With PBE+D3(BJ), we obtain for rhombohedral Mo2V2O11 (R-3m, #166) an elastic constant C33 of 47.19 GPa, an elastic constant C44 of 23.06 GPa and a Poisson's ratio (Hill average) of 0.267.
With WC, we obtain for orthorhombic MoW2Se9 (Cmmm, #65) a volume of 32.1 Å³/atom.
With GGA-PBE, we obtain for Li4SnS3O (Cmc21) an electron effective mass of 0.53 m_e.
With LDA, we obtain for hexagonal silicon(IV) oxide (P6_222, #180) (+3% isotropic strain within the (11-20) plane) an energy relative to the unstrained cell of 15.78 meV/atom and a mean in-plane stress, positive in tension of 6.330 GPa.